Relaxed structures from a DFT study of the In vacancy at the In core of the 30° Shockley partial in InP (F-43m)

They can include metastable forms and reference structures, such as a clean host or a free molecule. Learned potentials proposed many of the starting structures, and made any amorphous part.

The defect in the dipole's cell (In287P288, charge -1), relaxed in r2SCAN:
575
Lattice="22.3452 -20.4671 0.9988 21.172 20.4671 -0.9253 0 0 16.707" pbc="T T T"
P 13.004 9.806 -0.399
In 29.912 10.624 -0.35
In 27.551 7.209 -0.268
P 27.514 9.77 -0.265
In 15.43 10.653 -0.268
P 17.898 6.394 -0.227
P 25.144 6.365 -0.208
In 20.321 7.227 -0.197
P 20.286 9.784 -0.206
In 22.702 10.623 -0.208
P 15.459 13.216 -0.237
P 22.7 13.182 -0.162
In 25.107 14.029 -0.201
In 17.885 14.051 -0.165
P 17.959 16.61 -0.071
P 25.13 16.587 -0.114
In 20.383 17.47 -0.053
In 15.864 0.445 0.031
P 13.525 -0.479 0.138
In 13.55 -3.036 0.292
In 27.999 -2.953 0.259
P 30.527 -7.202 0.401
In 30.323 0.527 0.381
In 11.177 -6.574 0.482
P 11.228 -4.056 0.493
P 32.825 -3.579 0.541
P 8.74 -7.297 0.616
In 32.905 -6.184 0.553
In 6.348 -3.014 0.737
In 35.262 -2.831 0.911
P 6.392 -0.448 0.874
In 4.058 0.467 0.996
P 42.955 -0.437 1.102
In 40.562 0.435 1.17
P 4.41 3.002 1.247
In 6.863 3.838 1.306
P 35.481 -0.212 1.415
P 6.926 6.393 1.422
In 35.969 3.856 1.531
P 9.977 -0.64 1.63
P 35.96 6.407 1.554
In 9.363 7.221 1.619
P 11.895 2.925 1.718
P 33.61 2.892 1.712
In 31.143 7.261 1.68
P 31.135 9.811 1.721
In 11.794 10.7 1.667
In 14.306 3.834 1.844
P 14.245 6.391 1.765
P 28.755 6.389 1.819
P 16.65 9.8 1.829
In 26.314 10.618 1.833
P 26.444 2.95 1.934
In 28.852 3.826 1.876
P 21.527 6.376 1.899
In 16.671 7.24 1.852
In 23.944 7.215 1.883
P 23.905 9.775 1.879
In 19.074 10.638 1.881
P 19.088 13.198 1.926
P 26.305 13.177 1.874
In 21.505 14.043 1.937
In 26.573 0.374 2.035
P 33.492 0.674 2.026
P 19.187 2.979 1.95
In 21.607 3.818 1.959
P 21.563 16.603 2.032
In 23.975 17.466 2.002
P 24.158 -0.444 2.095
In 12.246 0.412 2.141
In 19.355 0.428 2.13
P 16.949 -0.424 2.183
P 19.54 -17.474 2.298
In 21.946 -16.614 2.25
P 22.011 -14.057 2.336
In 24.427 -13.205 2.342
In 21.993 -6.392 2.338
P 21.922 -3.839 2.26
P 29.278 -3.808 2.342
In 17.103 -2.979 2.298
In 24.341 -2.992 2.266
In 17.193 -13.208 2.397
P 17.196 -10.651 2.425
P 24.448 -10.649 2.372
In 19.605 -9.797 2.375
In 26.869 -9.793 2.419
P 19.579 -7.242 2.357
P 26.863 -7.241 2.388
In 14.752 -6.407 2.446
P 14.708 -3.849 2.407
In 29.283 -6.343 2.462
In 9.963 -3.107 2.476
P 31.73 -10.673 2.566
In 12.373 -9.829 2.561
P 12.357 -7.276 2.607
P 34.154 -7.195 2.613
In 7.535 -6.449 2.714
In 31.628 -2.547 2.681
In 36.576 -6.348 2.824
P 7.561 -3.894 2.776
In 7.824 0.428 2.804
P 36.639 -3.776 2.906
In 39.095 -3.002 3.022
P 2.968 -0.44 3.103
P 39.37 -0.453 3.239
In 0.577 0.436 3.166
In 30.301 0.032 3.392
In 37.005 0.432 3.388
P 8.137 2.929 3.379
P 37.146 2.994 3.596
In 10.595 3.732 3.746
In 32.317 3.896 3.74
P 10.586 6.315 3.73
P 32.354 6.435 3.746
In 34.764 7.246 3.655
In 13.003 7.227 3.836
P 13.001 9.8 3.78
In 29.929 10.634 3.824
P 30.05 2.77 3.859
In 27.561 7.225 3.91
P 27.524 9.785 3.915
In 15.422 10.663 3.903
P 15.44 13.231 3.927
P 15.528 2.975 3.971
In 17.959 3.823 4.024
In 25.238 3.804 4.006
P 17.887 6.382 3.952
P 25.155 6.368 3.967
In 20.311 7.224 3.982
P 20.284 9.784 3.971
In 22.702 10.629 3.972
P 22.712 13.192 4.015
In 25.123 14.045 3.978
In 17.871 14.051 4.016
P 27.829 -0.461 4.099
P 22.823 2.969 4.054
P 17.935 16.61 4.121
P 25.189 16.61 4.063
In 20.358 17.463 4.13
P 20.587 -0.434 4.207
In 15.665 0.429 4.235
In 22.99 0.415 4.184
P 23.133 -17.474 4.34
In 25.554 -16.611 4.343
In 20.722 -2.987 4.344
In 18.36 -16.607 4.406
P 25.631 -14.055 4.435
In 20.806 -13.199 4.43
P 23.206 -7.241 4.435
In 18.376 -6.395 4.448
P 18.317 -3.84 4.379
P 25.556 -3.85 4.374
In 27.982 -2.998 4.369
P 13.223 -0.435 4.368
P 18.398 -14.051 4.475
In 28.056 -13.204 4.503
P 20.815 -10.643 4.463
P 28.092 -10.646 4.518
In 15.995 -9.809 4.524
In 23.231 -9.795 4.456
P 15.973 -7.255 4.517
In 25.629 -6.398 4.46
In 13.475 -2.988 4.474
P 13.597 -10.675 4.614
In 30.518 -9.783 4.634
P 30.536 -7.22 4.568
P 33.051 -3.813 4.605
In 11.113 -6.368 4.669
In 32.971 -6.349 4.716
P 11.058 -3.774 4.687
P 8.735 -7.274 4.794
In 6.433 -3.006 4.907
In 33.509 0.61 4.921
P 6.735 -0.444 4.999
In 35.45 -3.012 5.056
In 4.288 0.425 5.14
P 42.872 -0.443 5.298
P 35.746 -0.469 5.404
In 40.481 0.429 5.383
P 4.447 2.98 5.415
In 6.885 3.817 5.465
P 6.934 6.378 5.586
In 35.934 3.901 5.665
P 35.972 6.445 5.736
P 33.568 3.033 5.766
In 9.365 7.211 5.789
P 31.378 -0.422 5.933
P 11.843 2.89 5.927
In 28.875 3.735 5.92
In 31.15 7.233 5.864
P 31.136 9.789 5.893
In 11.802 10.659 5.87
In 14.276 3.804 6.034
P 28.775 6.322 5.96
P 14.228 6.369 5.951
In 16.656 7.231 6.026
P 16.64 9.794 6
In 26.312 10.611 6.012
P 19.195 2.98 6.125
P 26.449 2.95 6.09
In 21.614 3.819 6.133
P 21.528 6.377 6.075
In 23.946 7.21 6.055
P 23.902 9.77 6.056
In 19.067 10.633 6.057
P 19.086 13.193 6.098
P 26.297 13.168 6.059
In 21.503 14.044 6.109
In 26.64 0.393 6.187
P 21.567 16.604 6.2
In 23.979 17.474 6.16
P 16.971 -0.433 6.282
P 24.211 -0.438 6.273
In 19.371 0.428 6.267
In 21.933 -16.612 6.437
P 21.929 -3.832 6.447
In 24.349 -2.989 6.444
P 19.526 -17.48 6.487
P 22.005 -14.055 6.514
In 24.419 -13.194 6.521
P 24.45 -10.638 6.548
P 19.582 -7.234 6.542
In 21.997 -6.387 6.519
P 14.709 -3.86 6.533
P 29.283 -3.802 6.502
In 17.102 -2.986 6.454
In 17.204 -13.19 6.575
P 17.202 -10.636 6.61
In 19.611 -9.789 6.557
In 26.874 -9.786 6.597
P 26.874 -7.23 6.56
In 14.756 -6.417 6.603
In 29.302 -6.355 6.632
In 31.73 -2.889 6.555
In 12.104 0.405 6.563
P 31.729 -10.686 6.741
In 12.372 -9.843 6.695
P 12.359 -7.29 6.694
P 34.172 -7.249 6.832
In 7.528 -6.465 6.903
In 9.925 -3.107 6.917
In 36.59 -6.397 7.036
P 7.527 -3.915 6.998
P 36.658 -3.837 7.163
In 39.082 -2.985 7.224
P 2.998 -0.429 7.194
In 7.678 0.443 7.235
In 0.6 0.435 7.285
P 39.232 -0.422 7.445
In 36.813 0.469 7.565
P 8.091 2.962 7.583
P 9.931 -0.632 7.742
P 37.077 3.015 7.751
In 34.755 7.273 7.837
In 10.562 3.748 7.945
In 32.372 3.825 7.899
P 10.576 6.325 7.912
P 32.368 6.397 7.929
In 12.999 7.218 8.026
P 13.008 9.786 7.98
In 29.917 10.608 7.994
In 30.257 0.411 8.096
P 15.557 2.983 8.145
P 30.005 2.961 8.076
P 17.892 6.4 8.128
P 25.157 6.355 8.138
In 27.574 7.173 8.06
P 27.522 9.741 8.079
In 15.432 10.641 8.092
In 22.698 10.624 8.148
P 15.461 13.203 8.128
P 22.832 2.963 8.227
In 17.973 3.845 8.195
In 25.251 3.794 8.181
In 20.317 7.23 8.158
P 20.28 9.788 8.15
P 22.694 13.184 8.195
In 25.102 14.031 8.155
In 17.883 14.051 8.193
P 25.125 16.588 8.244
P 27.835 -0.439 8.3
In 22.987 0.408 8.349
P 17.958 16.611 8.295
In 20.38 17.473 8.307
P 20.564 -0.425 8.382
In 15.862 0.448 8.387
P 23.144 -17.476 8.509
In 25.565 -16.613 8.504
P 25.591 -3.833 8.544
In 20.709 -2.979 8.52
P 13.523 -0.479 8.493
In 18.315 -16.62 8.579
P 25.635 -14.057 8.601
In 20.799 -13.204 8.61
P 20.82 -10.645 8.639
In 23.235 -9.792 8.635
P 23.219 -7.236 8.61
In 18.365 -6.386 8.627
In 25.642 -6.386 8.634
P 18.298 -3.828 8.558
In 13.548 -3.037 8.645
In 28.023 -2.981 8.56
P 18.39 -14.059 8.652
In 28.064 -13.216 8.67
P 28.094 -10.653 8.693
In 15.983 -9.797 8.703
P 15.956 -7.238 8.699
P 30.528 -7.222 8.749
P 13.574 -10.636 8.795
In 30.521 -9.79 8.808
In 11.176 -6.579 8.834
P 11.227 -4.06 8.846
P 32.967 -3.73 8.757
In 32.946 -6.307 8.865
P 8.741 -7.311 8.966
In 6.345 -3.016 9.095
In 35.399 -2.931 9.232
P 6.389 -0.45 9.232
In 4.054 0.465 9.354
P 42.922 -0.432 9.451
In 40.515 0.426 9.511
P 35.596 -0.394 9.64
P 4.411 3 9.604
In 6.862 3.837 9.662
P 6.924 6.393 9.778
In 35.91 3.881 9.87
P 35.969 6.434 9.907
P 9.976 -0.643 9.986
P 33.518 3.093 10.024
In 9.362 7.218 9.975
In 31.159 7.246 10.027
In 11.79 10.695 10.04
P 11.895 2.924 10.074
P 14.245 6.391 10.134
P 31.139 9.8 10.069
In 14.306 3.833 10.204
In 28.849 3.787 10.202
P 21.533 6.375 10.248
P 28.774 6.357 10.156
In 16.67 7.242 10.211
In 23.953 7.208 10.229
P 16.648 9.802 10.196
P 23.91 9.769 10.227
In 19.071 10.641 10.24
In 26.322 10.609 10.173
P 26.308 13.169 10.222
P 31.226 -0.441 10.341
P 19.194 2.981 10.3
P 26.442 2.955 10.286
In 21.616 3.816 10.306
P 19.082 13.202 10.288
In 21.499 14.047 10.294
P 24.209 -0.439 10.447
In 26.629 0.399 10.391
P 21.555 16.607 10.395
In 23.968 17.468 10.36
P 16.959 -0.421 10.534
In 12.245 0.411 10.496
In 19.368 0.43 10.476
P 19.519 -17.482 10.648
In 21.928 -16.619 10.604
P 21.937 -3.831 10.611
In 17.105 -2.976 10.65
In 24.359 -2.989 10.616
P 22.005 -14.061 10.688
In 17.198 -13.193 10.75
In 24.422 -13.207 10.695
P 24.446 -10.649 10.725
In 19.612 -9.789 10.728
P 19.587 -7.234 10.71
P 26.857 -7.242 10.739
In 22.001 -6.385 10.691
P 29.232 -3.833 10.707
In 33.477 0.632 10.723
P 17.203 -10.638 10.778
In 26.868 -9.798 10.772
In 14.752 -6.405 10.799
In 29.281 -6.383 10.817
P 14.71 -3.847 10.76
In 9.963 -3.111 10.829
In 31.648 -2.926 10.777
P 31.726 -10.676 10.923
In 12.374 -9.828 10.915
P 12.357 -7.275 10.959
P 34.148 -7.196 10.995
In 7.54 -6.46 11.066
P 7.562 -3.903 11.129
In 36.584 -6.386 11.205
In 7.825 0.429 11.158
P 36.64 -3.827 11.311
In 39.085 -3.004 11.39
P 2.95 -0.437 11.457
In 0.552 0.435 11.518
P 39.346 -0.453 11.602
In 36.954 0.386 11.71
P 8.139 2.93 11.733
P 37.097 2.967 11.921
In 34.774 7.266 12.011
In 10.597 3.734 12.101
In 32.375 3.971 12.14
P 10.587 6.319 12.086
P 32.352 6.501 12.136
In 12.999 7.239 12.2
In 27.571 7.225 12.244
P 12.995 9.817 12.155
In 29.94 10.62 12.18
P 15.532 2.974 12.324
P 30.036 2.962 12.301
P 17.892 6.38 12.306
P 25.164 6.367 12.316
In 20.317 7.222 12.333
P 20.289 9.782 12.323
P 27.529 9.784 12.257
In 22.707 10.627 12.32
In 15.421 10.665 12.275
P 15.432 13.232 12.32
In 25.127 14.042 12.325
P 22.828 2.968 12.404
In 17.963 3.821 12.375
In 25.241 3.805 12.376
P 22.716 13.19 12.365
In 17.863 14.055 12.38
P 25.191 16.608 12.413
P 27.749 -0.45 12.546
In 23.008 0.415 12.531
P 17.916 16.614 12.496
In 20.343 17.466 12.493
P 20.6 -0.431 12.552
In 15.667 0.428 12.585
In 30.147 0.385 12.562
P 23.126 -17.475 12.69
In 18.314 -16.625 12.748
In 25.549 -16.611 12.695
P 18.322 -3.835 12.73
P 25.567 -3.84 12.73
In 20.728 -2.983 12.695
P 13.225 -0.435 12.72
P 18.392 -14.062 12.825
P 25.63 -14.054 12.789
In 20.799 -13.205 12.783
P 20.815 -10.645 12.815
In 23.231 -9.794 12.811
P 23.21 -7.238 12.789
In 18.381 -6.39 12.801
In 25.633 -6.392 12.818
In 13.476 -2.988 12.827
In 27.994 -2.99 12.778
In 28.055 -13.2 12.857
P 28.092 -10.64 12.874
In 16.002 -9.798 12.877
P 15.978 -7.245 12.87
P 30.528 -7.208 12.932
P 13.604 -10.657 12.971
In 30.519 -9.777 12.99
In 11.115 -6.37 13.023
P 11.058 -3.775 13.04
P 32.954 -3.683 12.961
P 8.74 -7.285 13.146
In 32.938 -6.268 13.055
In 6.435 -3.007 13.258
P 6.732 -0.444 13.349
In 35.425 -2.959 13.412
In 4.285 0.427 13.488
In 33.525 0.613 13.541
P 42.85 -0.439 13.658
In 40.451 0.428 13.748
P 4.448 2.982 13.765
In 6.886 3.823 13.817
P 35.81 -0.453 13.852
P 6.938 6.385 13.939
In 35.944 3.903 14.018
P 35.982 6.45 14.088
In 9.368 7.225 14.143
P 33.572 3.093 14.196
In 11.782 10.734 14.22
P 11.845 2.891 14.28
P 14.233 6.369 14.303
P 28.758 6.399 14.336
In 31.16 7.243 14.269
P 31.14 9.799 14.268
In 14.279 3.803 14.386
In 28.826 3.837 14.368
P 21.533 6.375 14.424
In 16.661 7.227 14.381
In 23.95 7.211 14.405
P 16.648 9.79 14.359
P 23.906 9.77 14.405
In 19.073 10.63 14.41
In 26.316 10.61 14.358
P 26.3 13.168 14.407
P 19.197 2.979 14.475
P 26.432 2.96 14.471
In 21.616 3.817 14.486
P 19.092 13.191 14.451
In 21.508 14.042 14.46
P 21.571 16.602 14.549
In 23.982 17.474 14.51
P 16.972 -0.434 14.63
P 24.175 -0.436 14.65
In 19.37 0.427 14.611
In 26.594 0.4 14.65
P 19.512 -17.48 14.827
In 21.922 -16.614 14.783
P 21.927 -3.832 14.799
In 17.104 -2.987 14.805
In 24.345 -2.985 14.806
P 31.431 -0.28 14.753
P 22.002 -14.056 14.867
In 17.21 -13.185 14.924
In 24.417 -13.194 14.874
P 24.449 -10.637 14.903
In 19.614 -9.787 14.909
P 19.584 -7.232 14.895
P 26.868 -7.226 14.92
In 21.999 -6.386 14.875
P 14.71 -3.858 14.886
P 29.256 -3.792 14.894
In 12.106 0.405 14.916
P 17.206 -10.632 14.962
In 26.873 -9.782 14.954
In 14.758 -6.415 14.957
In 29.291 -6.345 15
In 31.662 -2.811 15.001
P 31.73 -10.668 15.097
In 12.375 -9.837 15.055
P 12.361 -7.285 15.051
P 34.123 -7.148 15.197
In 7.531 -6.466 15.252
P 7.53 -3.915 15.349
In 9.927 -3.106 15.269
In 36.56 -6.347 15.409
P 3 -0.429 15.543
P 36.581 -3.779 15.56
In 39.038 -2.979 15.59
In 0.603 0.437 15.632
In 7.679 0.445 15.584
P 39.245 -0.422 15.852
P 8.093 2.965 15.934
In 36.842 0.494 15.98
P 9.932 -0.631 16.093
P 37.109 3.033 16.103
In 34.759 7.268 16.189
In 10.564 3.753 16.295
In 32.383 3.791 16.326
P 10.578 6.331 16.262
P 32.383 6.375 16.332
In 12.998 7.233 16.366
P 15.559 2.98 16.496
P 29.99 3.024 16.459
In 17.976 3.84 16.547
P 22.819 2.967 16.587
In 25.237 3.804 16.562
P 20.532 -0.431 16.738
P 27.865 -0.411 16.703
In 22.943 0.41 16.714
P 23.143 -17.473 16.854
In 18.344 -16.61 16.932
In 25.566 -16.61 16.853
P 18.293 -3.832 16.911
P 25.576 -3.829 16.903
In 20.703 -2.983 16.873
P 18.396 -14.053 17.004
P 25.638 -14.054 16.953
In 20.804 -13.199 16.964
In 28.066 -13.209 17.023
P 20.82 -10.643 16.993
P 28.098 -10.645 17.047
In 23.235 -9.79 16.991
P 23.218 -7.235 16.966
In 18.363 -6.389 16.98
In 25.64 -6.38 16.999
In 15.985 -9.799 17.056
P 15.954 -7.241 17.052
P 13.577 -10.641 17.152
In 30.523 -9.771 17.165
